First-principles data

| Compound | Symmetry | Case | Functional | Result |
|---|---|---|---|---|
| Pt₅Te₆ | R-3m, #166 | - | r²SCAN+D4 | density 11.16 g/cm³; energy above competing phases 1 meV/atom; states at Fermi level 0.33 per eV per atom |
| full-Heusler Fe₂VAl | - | - | r2SCAN | density 6.96 g/cm³; energy above competing phases -43 meV/atom; cohesive energy 4.66 eV/atom |
| Ba₇Bi₈O₂₄ | I-4, #82 | - | r2SCAN | width of the clear window above the lowest plasmon 0.00 eV; width of the hyperbolic range of photon energy 0.00 eV; chroma C* 15; lightness L* 36; redness a* -5; yellowness b* -14 |
| orthorhombic NiSi | Pnma, #62 | - | r2SCAN | root-mean-square Fermi velocity 7.44 10⁵ m/s; plasma frequency along a 5.71 eV; plasma frequency along b 5.49 eV; plasma frequency along c 5.06 eV |
| Sr8Zr2Ta19Fe19Co2Sb21S8 | P3m1 | - | r2SCAN | formation energy -0.67 eV/atom |
| NaAl(CN2)2 | Pnma | - | r²SCAN+rVV10 | shear modulus 22 GPa; Young's modulus 57 GPa |
| MgZn2O3 | Cmc21 | temperature: 300 | Boltzmann equation in PET-MAD, on a structure that the potential relaxed and DFT didn't | share of the lattice thermal conductivity that is tunnelling between modes at 300 K by the Boltzmann equation in a learned potential 0.74 %; share of the heat-carrying phonons' scattering that is by four-phonon collisions at 300 K by the Boltzmann equation in a learned potential 7.0 %; free path beyond which half of the heat is carried at 300 K by the Boltzmann equation in a learned potential 129.4 nm; lattice thermal conductivity along a at 300 K by the Boltzmann equation in a learned potential 23.12 W/(m K); lattice thermal conductivity along b at 300 K by the Boltzmann equation in a learned potential 25.36 W/(m K); lattice thermal conductivity along c at 300 K by the Boltzmann equation in a learned potential 30.45 W/(m K) |
| ScTiW₂C₄ | P-3m1, #164 | - | r2SCAN | density 9.98 g/cm³; cohesive energy 7.42 eV/atom; states at Fermi level 0.48 per eV per atom |
| Mg2ZnF6 | P42/mnm | temperature: 300 | HSE06 | lattice thermal conductivity in its best direction at 300 K by the Boltzmann equation in HSE06 9.30 W/(m K); mean lattice thermal conductivity with one isotope of each element at 300 K by the Boltzmann equation in HSE06 8.57 W/(m K); share of the heat-carrying phonons' scattering that is by four-phonon collisions at 300 K by the Boltzmann equation in HSE06 6.9 %; free path beyond which half of the heat is carried at 300 K by the Boltzmann equation in HSE06 21.0 nm; lattice thermal conductivity along a at 300 K by the Boltzmann equation in HSE06 7.97 W/(m K); lattice thermal conductivity along b at 300 K by the Boltzmann equation in HSE06 7.97 W/(m K) |
| AgCoPtO₄ | Imma, #74 | - | HSE06 | theoretical band gap 2.37 eV |
| Ba₃SnS | Pnma, #62 | - | HSEsol | magnetic moment 0.00 μB/atom |
| CaGeO3 | I41/a | - | HSE06 | magnetic moment 0.00 μB/atom |
| CsIr₃Te₈ | P-1, #2 | NSP calculation | r2SCAN | density 7.43 g/cm³; cohesive energy 3.77 eV/atom; states at Fermi level 0.074 per eV per atom |
| TlPb₂LaSnSe₄S | P6₃mc, #186 | - | r2SCAN | formation energy -1.02 eV/atom |
| Bi₂S₃ | P2₁/m, #11 | - | r²SCAN+D4 | magnetic moment 0.00 μB/atom |
| ScZr₃Ru₄ | Im-3m, #229 | - | r2SCAN | shear modulus 89 GPa; Young's modulus 231 GPa |
| Cu₃PaSe₄ | P-43m, #215 | - | HSE06 | magnetic moment 0.00 μB/atom |
| Ga₂S | P6₃/mmc, #194 | - | r²SCAN+rVV10 | bulk modulus 53 GPa |
| ZnGeS₂ | P3m1, #156 | - | r2SCAN | formation energy -0.52 eV/atom |
| ZnIn₂₂SnO₃₂ | P-42m, #111 | - | PBEsol | shear modulus 36 GPa; Young's modulus 100 GPa |
| ordered SnTe₀.₂S₀.₈ | Cmc2₁, #36 | - | HSEsol | formation energy -0.40 eV/atom |
| Li₂CaMgP₂ | P3m1, #156 | - | SCAN | density 2.17 g/cm³ |
| beta-Ba₂TiO₄ | - | - | r2SCAN | bulk modulus 70 GPa |
| LiBa3GaP2H2S | Pmm2 | - | a learned potential, harmonic, on a structure that the potential relaxed and DFT didn't | lowest optical phonon at Γ (negative if imaginary) by a learned potential 34 cm⁻¹; highest phonon at Γ without the LO shift by a learned potential 1004 cm⁻¹; lowest phonon among the waves that double the cell (negative if imaginary) by a learned potential 10 cm⁻¹; most imaginary phonon (negative, or 0 if there is none) by a learned potential 0 cm⁻¹; top of the phonon spectrum by a learned potential 1098 cm⁻¹; mean phonon frequency by a learned potential 316 cm⁻¹ |